Calculated properties

Q: What does r2SCAN meta-GGA give for cubic Na$_2$TaAsO$_6$ (space group Fm-3m)?
A: The D$_{calc}$ is 6.14 g/cm^3, the decomposition energy (negative if stable) is 70 meV atom⁻¹ and the cohesive energy of the solid is 5.20 eV atom⁻¹.